DFT results

DFT-r2SCAN predicts that a neutral vacant Ru site (Va_Ru) in tetragonal RuPt2 (No. 139) (27-atom cell) has an average outward movement of the atoms coordinating the defect site of -0.043 Å and a maximum displacement of a host atom from its unrelaxed position of 0.099 Å.